At the ωB97X-D3(BJ) level, gaseous SnI2⁺ (doublet, rearranged, cation of: tin diiodide) shows a shortest Sn-I distance of 2.723 Å and a I-Sn-I angle of 71 degrees.